## ScHfCoNi (F$\bar{4}$3m), [001]–[110] shear strain: +1.12%
r2SCAN results
mean distance to the nearest neighbour: 2.699 Å
shortest distance from Sc to its first shell of neighbours: 2.699 Å
longest distance from Sc to its first shell of neighbours: 2.728 Å

## Ta$_5$S$_8$ (C2/m), +2.4% biaxial strain in (100), no Poisson relaxation
r²SCAN+D3(BJ) results
mean distance to the nearest neighbour: 2.467 Å
shortest distance from S to its first shell of neighbours: 2.439 Å
longest distance from S to its first shell of neighbours: 2.547 Å